{"formula": "La3YAg2", "sg": "Pmc21, No. 26", "xc": "r²SCAN", "plasma energy [eV]": 2.32, "root-mean-square Fermi velocity [×10⁵ m/s]": 2.55, "electrical resistivity times electron MFP [×10⁻¹⁶ Ω m²]": 24.3, "minimum plasma frequency [eV]": 1.85, "maximum plasma energy ħω_p [eV]": 2.68, "resistivity scaling figure of merit ρλ for the best axis [×10⁻¹⁶ Ω m²]": 19.0}
{"formula": "Lu3Pd2Ga9", "sg": "Immm, No. 71", "xc": "r²SCAN", "plasma energy [eV]": 2.88, "root-mean-square Fermi velocity [×10⁵ m/s]": 5.80, "electrical resistivity times electron MFP [×10⁻¹⁶ Ω m²]": 37.6, "minimum plasma frequency [eV]": 2.64, "maximum plasma energy ħω_p [eV]": 3.19, "resistivity scaling figure of merit ρλ for the best axis [×10⁻¹⁶ Ω m²]": 31.9}
{"formula": "Mn2Sn", "sg": "P63/mmc, No. 194", "xc": "r²SCAN", "plasma energy [eV]": 2.97, "root-mean-square Fermi velocity [×10⁵ m/s]": 3.36, "electrical resistivity times electron MFP [×10⁻¹⁶ Ω m²]": 21.9, "minimum plasma frequency [eV]": 2.85, "maximum plasma energy ħω_p [eV]": 3.21, "resistivity scaling figure of merit ρλ for the best axis [×10⁻¹⁶ Ω m²]": 18.8}
{"formula": "TaV5Pt2", "sg": "P-4m2, No. 115", "xc": "r²SCAN", "plasma energy [eV]": 2.56, "root-mean-square Fermi velocity [×10⁵ m/s]": 2.02, "electrical resistivity times electron MFP [×10⁻¹⁶ Ω m²]": 16.5, "minimum plasma frequency [eV]": 2.45, "maximum plasma energy ħω_p [eV]": 2.75, "resistivity scaling figure of merit ρλ for the best axis [×10⁻¹⁶ Ω m²]": 14.3}
{"formula": "Ca3Rh7Zn2", "sg": "R-3m, No. 166", "xc": "r²SCAN", "plasma energy [eV]": 3.25, "root-mean-square Fermi velocity [×10⁵ m/s]": 3.15, "electrical resistivity times electron MFP [×10⁻¹⁶ Ω m²]": 16.0, "minimum plasma frequency [eV]": 1.79, "maximum plasma energy ħω_p [eV]": 3.77, "resistivity scaling figure of merit ρλ for the best axis [×10⁻¹⁶ Ω m²]": 11.9}
{"formula": "Ta4Ni9Cu3", "sg": "Pmm2", "xc": "r²SCAN", "plasma energy [eV]": 3.52, "root-mean-square Fermi velocity [×10⁵ m/s]": 3.64, "electrical resistivity times electron MFP [×10⁻¹⁶ Ω m²]": 15.4, "minimum plasma frequency [eV]": 3.11, "maximum plasma energy ħω_p [eV]": 4.01, "resistivity scaling figure of merit ρλ for the best axis [×10⁻¹⁶ Ω m²]": 13.0}
{"formula": "Cu3Ag3Zn2", "sg": "Amm2, No. 38", "xc": "r²SCAN", "plasma energy [eV]": 7.80, "root-mean-square Fermi velocity [×10⁵ m/s]": 11.3, "electrical resistivity times electron MFP [×10⁻¹⁶ Ω m²]": 9.68, "minimum plasma frequency [eV]": 7.18, "maximum plasma energy ħω_p [eV]": 8.82, "resistivity scaling figure of merit ρλ for the best axis [×10⁻¹⁶ Ω m²]": 7.76}
{"formula": "Mg8RuSn2", "sg": "Immm, No. 71", "xc": "r²SCAN", "plasma energy [eV]": 3.75, "root-mean-square Fermi velocity [×10⁵ m/s]": 6.72, "electrical resistivity times electron MFP [×10⁻¹⁶ Ω m²]": 24.9, "minimum plasma frequency [eV]": 3.54, "maximum plasma energy ħω_p [eV]": 4.06, "resistivity scaling figure of merit ρλ for the best axis [×10⁻¹⁶ Ω m²]": 22.1}
{"formula": "Ti3Zn7", "sg": "C2/m, No. 12", "xc": "r²SCAN", "plasma energy [eV]": 3.17, "root-mean-square Fermi velocity [×10⁵ m/s]": 3.64, "electrical resistivity times electron MFP [×10⁻¹⁶ Ω m²]": 20.0, "minimum plasma frequency [eV]": 2.67, "maximum plasma energy ħω_p [eV]": 3.54, "resistivity scaling figure of merit ρλ for the best axis [×10⁻¹⁶ Ω m²]": 16.8}
{"formula": "Yb2Pd6In13", "sg": "C2/m, No. 12", "xc": "r²SCAN", "plasma energy [eV]": 3.86, "root-mean-square Fermi velocity [×10⁵ m/s]": 6.07, "electrical resistivity times electron MFP [×10⁻¹⁶ Ω m²]": 21.1, "minimum plasma frequency [eV]": 2.45, "maximum plasma energy ħω_p [eV]": 5.24, "resistivity scaling figure of merit ρλ for the best axis [×10⁻¹⁶ Ω m²]": 11.9}
{"formula": "Cs3In2I5Br2", "sg": "I4/mmm, No. 139", "xc": "r2SCAN+rVV10", "plasma energy [eV]": 2.40, "root-mean-square Fermi velocity [×10⁵ m/s]": 8.07, "electrical resistivity times electron MFP [×10⁻¹⁶ Ω m²]": 69.7, "minimum plasma frequency [eV]": 0.18, "maximum plasma energy ħω_p [eV]": 2.93, "resistivity scaling figure of merit ρλ for the best axis [×10⁻¹⁶ Ω m²]": 46.6}
{"formula": "CsCrPuO6", "sg": "Imma, No. 74", "xc": "r2SCAN+U", "plasma energy [eV]": 0.94, "root-mean-square Fermi velocity [×10⁵ m/s]": 3.06, "electrical resistivity times electron MFP [×10⁻¹⁶ Ω m²]": 192, "minimum plasma frequency [eV]": 0.11, "maximum plasma energy ħω_p [eV]": 1.62, "resistivity scaling figure of merit ρλ for the best axis [×10⁻¹⁶ Ω m²]": 65.6}